DFT (r2SCAN) predicts that Fe$_2$Mg (P6$_3$/mmc) has an ε″ (interband, 3 eV) of 11 and an ε″ (interband, 5 eV) of 5.2. DFT (r2SCAN) predicts that Ga$_5$RuSc$_6$ (Cmmm) has an ε″ (interband, 0.5 eV) of 32, an ε″ (interband, 0.75 eV) of 32, an ε″ (interband, 1 eV) of 30, an ε″ (interband, 1.25 eV) of 39, an ε″ (interband, 1.5 eV) of 36 and an ε″ (interband, 2 eV) of 24.